Simulation summary

| Crystal | Space group | System | Functional | Remark | Surface formation energy [J/m2] |
|---|---|---|---|---|---|
| hexagonal Au5Sc(10-10) surface | P-62m, hexagonal | 13.0 Å thick film | SG4 | doubtful: it includes the strain energy of another functional's geometry | 1.2 |
| tetragonal Pd7V(100) surface | I4/mmm, tetragonal | 7.7 Å thick film | DFT-PBEsol | - | 2.0 |
| orthorhombic GaAuCa(100) surface | Imm2, orthorhombic | 4.5 Å thick film | DFT-r2SCAN | - | 1.0 |
| BaMnFeAs2 | I-4m2 | (100) surface, 5.9 Å film | DFT-HSE06 | doubtful: it includes the strain energy of another functional's geometry | 1.0 |
| monoclinic dithallium triselenide(010) surface | C2/c, monoclinic | 12.6 Å thick film | WC | doubtful: it includes the strain energy of another functional's geometry | 0.2 |
| SrCaAg2 | P4/mmm | (110) surface, 10.6 Å film | DFT-HSE06 | doubtful: it includes the strain energy of another functional's geometry | 0.5 |
| cubic Al2CoFe(110) surface | Fm-3m, cubic | 4.0 Å thick film | DFT-HSE06 | doubtful: it includes the strain energy of another functional's geometry | 1.3 |
| monoclinic Sn2Zn2Sr(100) surface | P2_1/m, monoclinic | 18.7 Å thick film | DFT-PBEsol | - | 0.7 |
| monoclinic Cd5S2Se2Te(010) surface | Cm, monoclinic | 4.3 Å thick film | SCAN+rVV10 | doubtful: it includes the strain energy of another functional's geometry | 0.4 |
| orthorhombic Al3Pt(100) surface | Pnma, orthorhombic | 10.2 Å thick film | HSE12s | doubtful: it includes the strain energy of another functional's geometry | 1.6 |
| MnNi3Ga2 | P-3m1 | (10-10) surface, 14.0 Å film | DFT-r2SCAN | - | 1.8 |
| orthorhombic Ga2Ta4N(100) surface | Pbam, orthorhombic | 7.2 Å thick film | r2SCAN+SOC | doubtful: it includes the strain energy of another functional's geometry | 2.6 |
| orthorhombic ZnCd3Te4(010) surface | Pmc2_1, orthorhombic | 15.6 Å thick film | PET-OMAD-S (machine-learned potential) | - | 0.3 |
| tetragonal Zn2IrMg(100) surface | I4/mmm, tetragonal | 7.6 Å thick film | DFT-r2SCAN | - | 1.5 |
| tetragonal Ta2La3N6(101) surface | I4/mmm, tetragonal | 11.9 Å thick film | DFT-HSE06 | doubtful: it includes the strain energy of another functional's geometry | 1.3 |
| CaPt2Ga2 | I4/mmm | (100) surface, 6.1 Å film | DFT-PBEsol | - | 1.1 |
| tetragonal AlAg4La5(101) surface | P4/mmm, tetragonal | 11.0 Å thick film | DFT-r2SCAN | - | 1.0 |
| tetragonal Ag8Cr(001) surface | I4/mmm, tetragonal | 6.1 Å thick film | DFT-PBEsol | - | 1.2 |
| tetragonal BiLiF4(101) surface | I4_1/a, tetragonal | 4.8 Å thick film | SevenNet-0 (machine-learned potential) | - | 0.5 |
| hexagonal ZnCr4C2P(11-20) surface | P-6m2, hexagonal | 4.3 Å thick film | DFT (LDA) | doubtful: it includes the strain energy of another functional's geometry | 2.7 |
| monoclinic CuPdCa3(010) surface | P2_1/m, monoclinic | 8.3 Å thick film | HSE12s+SOC | doubtful: it includes the strain energy of another functional's geometry | 0.7 |
| tetragonal NdTeCl(001) surface | P4/nmm, tetragonal | 8.0 Å thick film | DFT-PBEsol | - | 0.5 |
| WCrB2 | I41md | (100) surface, 4.5 Å film | DFT-r2SCAN | doubtful: it includes the strain energy of another functional's geometry | 3.8 |
| SnGe4Te5 | Cm | (010) surface, 8.4 Å film | rev-vdW-DF2 | doubtful: it includes the strain energy of another functional's geometry | 0.4 |
| orthorhombic AgPd4(001) surface | Immm, orthorhombic | 20.8 Å thick film | HISS | doubtful: it includes the strain energy of another functional's geometry | 1.6 |
| AlB2-type magnesium diboride(10-11) surface | - | 10.6 Å thick film | DFT-HSE06 | doubtful: it includes the strain energy of another functional's geometry | 1.9 |
| tetragonal Ni4Rh5(101) surface | I4/mmm, tetragonal | 13.2 Å thick film | HISS | doubtful: it includes the strain energy of another functional's geometry | 1.7 |
| monoclinic Y2MgF8(001) surface | C2/m, monoclinic | 12.9 Å thick film | DFT-PBEsol | - | 0.7 |
| Pt3Pd | P63/mmc | (0001) surface, 7.0 Å film | HISS | doubtful: it includes the strain energy of another functional's geometry | 1.4 |
| monoclinic WSb2S(010) surface | C2/m, monoclinic | 7.9 Å thick film | DFT-r2SCAN | - | 0.9 |
| monoclinic Ta3Zr2Si4(010) surface | P2_1/c, monoclinic | 13.6 Å thick film | DFT-HSE06 | doubtful: it includes the strain energy of another functional's geometry | 2.7 |
| trigonal BiCs2F6(10-10) surface | P-3m1, trigonal | 22.4 Å thick film | r2SCAN+SOC | doubtful: it includes the strain energy of another functional's geometry | 0.2 |